DFT results

According to PBEsol on r2SCAN geometries, Ge_Ru in a-Ru50Zr50 (mean across local environments, one per site) (remark: the same calculation in r2SCAN missed its lab check; a learned potential made the glass; sites were chosen for an easy hop of the host's atom) has a Q − Q_self for the vacancy hop, with Ru as the self-diffusing atom (barrier difference less binding) of 0.07 eV.